Calculated properties

HSE06 on r2SCAN+rVV10 geometries predicts that P21/c HfO2 with 18.8% of the cations replaced by Sc, charge-balanced by O vacancies at 4.69% site concentration (unstressed, disorder represented by a single Hf26Sc6O61 quasirandom cell) (remark: not checked against measurements) has a computed band gap Eg (counting any defect levels) of 5.49 eV.
HSE06 on r2SCAN+rVV10 geometries predicts that monoclinic (P21/c) ZrO2 with Sb on 6.25% of the cation sites and compensating vacancies on 1.56% of the O sites (stress-free, one quasi-random Zr30Sb2O63 cell) (remark: not checked against measurements) has a computed band gap Eg (counting any defect levels) of 3.01 eV.
r2SCAN+rVV10 predicts that the 180° wall between polar domains on the (11-20) plane of wurtzite CuBr (armchair boundary between domains of opposite polarity) (remark: not checked against measurements; small changes of the gap are unreliable) has a computed band gap Eg (of a single domain, on the supercell's k-mesh) of 0.92 eV, a computed band gap Eg (with the walls, on the supercell's k-mesh) of 0.91 eV, a ΔE_VBM relative to a single domain of -0.07 eV and an Ec − Ec(single domain) of -0.08 eV.
rev-vdW-DF2 predicts that orthorhombic WF6 (remark: has imaginary modes; on a k-mesh that can miss the band edges) has a computed band gap Eg of 5.04 eV.